First-principles data

r2SCAN ΔSCF predicts that an In atom (with a share of the trapped electrons; neighbours O at 2.17, 2.20, 2.22 and 2.25 Å; nearest metal In at 2.84 Å; 2.03 Å from the defect) at an O vacancy (charge 0; the missing O was bonded to 2 In, 1 Ga and 1 Zn; nearest metals In at 2.0 Å, In at 2.1 Å, Ga at 2.4 Å, Zn at 2.4 Å and In at 3.2 Å) in amorphous InGaZnO4 (remark: not checked against measurements; a learned potential made the glass) has a ΔE_B(In 3d) with respect to the pristine-film In average of -0.28 eV. rev-vdW-DF2 gives Zr in place of one Si atom 6.1 Å below the Si-terminated CoSi2(111) surface a Δz of Zr from the topmost clean-surface atoms (positive outward) of -6.06 Å, a distance of Zr from the ideal lattice position of 0.03 Å, a d_min(Zr–Co) of 2.43 Å, a d_min(Zr–Si) of 2.77 Å, an AIM atomic charge q_Zr of 1.36 e and a maximum displacement of the host atoms of 0.25 Å. ωB97M-V/SMD//B3LYP-D4 gives the second transition state in the aqueous oxidation of the Si-Ge bond of Si(SiH3)2(OH)-GeH3 (a cluster model of SiGe) by H2O2 (3 further explicit waters, etchant at 1 mol/L, multistep oxidation; at this point: H transfer) a Si-Ge Wiberg bond order (bond to the leaving group) of 0.70, an IAO partial charge of the central Si of 0.75 e and an intrinsic atomic orbital (IAO) charge of the departing germanium of -0.03 e. r2SCAN meta-GGA gives a substitutional Mo atom (MoRe) in rhenium (Re) [P63/mmc] (remark: not checked against measurements) a dissolution energy of Mo, referenced to bulk Mo of 0.59 eV. r2SCAN+rVV10 predicts that the reaction Ru(chd)(CO)3 → C9H7O3Ru* + H* (by C-H scission; Ru(chd)(CO)3 = tricarbonyl(1,3-cyclohexadiene)ruthenium) on bare Ru(0001) (1.01 nm² cell) (remark: this method missed its lab check on barriers; a lower path may exist) has an activation energy E_a referenced to the adsorbed state of 1.24 eV and an apparent activation energy relative to the separated reactants of -2.99 eV. r2SCAN meta-GGA predicts that a substitutional F impurity at the C site paired with a substitutional P impurity at the C site (FC–PC) in 4H-silicon carbide (4H polytype, +2 charge state, C site with 4 Si neighbors at 1.89 Å) has a Bader charge on a single Si atom at 1.9 Å from the defect centre of 1.86 e, a Bader charge on a single Si atom at 2.4 Å from the defect centre of 2.79 e, an average Bader charge of 2 Si atoms 2.5 Å from the defect center (lower-valued of 2 types at that distance) of 2.68 e, a net Bader charge of one silicon atom located 2.5 Å from the center of the defect, for the higher-valued of 2 kinds of site there of 2.81 e, a C Bader charge averaged over 2 atoms located 2.5 Å from the center of the defect of -2.75 e and a Bader charge on a single Si atom at 2.9 Å from the defect centre of 2.75 e. CCSD(T)//ωB97X-D3(BJ) predicts that the gas-phase dissociative electron attachment e⁻ + CH2C≡CH → CHCCH⁻ + H (parent molecule: propargyl radical) (remark: not checked against measurements) has a thermochemical threshold E_th(0 K) of 3.03 eV. r2SCAN meta-GGA predicts that Sr-doped polar orthorhombic ZrO2 (Pca2₁) with Sr on 3.12% of cation sites and charge-compensating vacancies on 1.56% of O sites (zero stress, one Zr31SrO63 SQS supercell, coherent switching path through the t-phase) (remark: not checked against measurements) has a polarization reversal barrier of 36.4 meV per formula unit, an energy difference between the reversed and initial states at fixed dopant positions of 23.6 meV per formula unit and a spontaneous polarisation along c, taken as half the switched charge of 46.2 μC cm⁻². r2SCAN+rVV10 predicts that a freestanding Hf0.5Zr0.5O2 membrane with (001) faces and 6 cation layers, derived from the monoclinic P21/c polymorph (strained -3% along both in-plane axes, Hf and Zr on alternating atomic planes, nothing adsorbed) (remark: not checked against measurements) has an effective coordination number in cation layer 1, counted from the surface with the higher vacuum level of 4.8, an effective coordination number in cation layer 2, counted from the surface with the higher vacuum level of 6.1, an effective coordination number in cation layer 3, counted from the surface with the higher vacuum level of 6.4, an effective coordination number in cation layer 4, counted from the surface with the higher vacuum level of 6.4, an effective coordination number in cation layer 5, counted from the surface with the higher vacuum level of 6.1 and an effective coordination number in cation layer 6, counted from the surface with the higher vacuum level of 4.8. r2SCAN meta-GGA predicts that a substitutional Sc atom (ScSi) in silicon (Si) (M_tot = 0 μ_B at q = +1, M_tot = 1 μ_B at q = 0, metastable state at q = 0) (remark: it has rearranged away from the named sites; such values missed their lab check) has a PL FWHM (0 K, electron capture, initial charge +1) of 0.07 eV. DFT (PBEsol) predicts that nitrogen atoms inserted at random interstitial positions in cobalt monosilicide (CoSi) [P213] (c = 12.0/100 per lattice site) (remark: not fully relaxed) has a d_min(N–N) of 2.48 Å, a minimum interatomic distance r_min for N-Co pairs of 1.79 Å, a minimum interatomic distance r_min for N-Si pairs of 1.70 Å, a d_min(Co–Co) of 2.41 Å, a minimum interatomic distance r_min for Co-Si pairs of 2.11 Å and a d_min(Si–Si) of 2.45 Å. r2SCAN (VASP) gives scandium replacing carbon at the intrinsic stacking fault on the (111) plane in carbon (C) [Fd-3m] (in the q = -1 charge state) (remark: not checked against measurements) an E_seg at the site nearest the fault plane, negative for binding of -1.000 eV. a collision-limit estimate on PBE0-D3(BJ) predicts that the gas-phase reaction Mg(acac)2(py) → Mg(acac)2 + pyridine (acac: acetylacetonato, py: pyridine) (remark: not checked against measurements) has a log10 of the upper limit to the high-pressure-limit rate constant (s⁻¹) at 200 °C of 11.5 and a log10 of the upper limit to the high-pressure-limit rate constant (s⁻¹) at 300 °C of 12.7. r2SCAN-D4//ωB97X-D3(BJ) gives cleavage of the Mo(CO)4–Br bond in gas-phase MoBr(CO)4 (remark: not checked against measurements) a bond dissociation energy at 0 K of 2.58 eV. PBEsol on r2SCAN+rVV10 geometries gives a short-circuited V(001)/PbTiO3(001)/V(001) capacitor with a tetragonal P4mm film (16 cation planes thick, ending in TiO2 below and PbO above, bcc V strained to fit the film, abrupt single-domain model, at the bottom electrode) (remark: the same calculation in r2SCAN+rVV10 missed its lab check; the electrode is strained by up to 7.9%; carriers spilled into the film in r2SCAN+rVV10, so barriers and fields reflect a pinned band edge, not the interface; sensitive to the k-mesh; includes any change in the interface's bonding) a change in the interfacial barrier E_C − E_F on ferroelectric switching (P away from minus toward the electrode) of 0.25 eV. B2GP-PLYP-D3(BJ)//ωB97X-D3(BJ) predicts that gaseous Mo(NH2)4 (name: tetraamidomolybdenum) (remark: not checked against measurements) has a vertical IE of 5.83 eV and an adiabatic ionization energy (AIE) of 5.74 eV.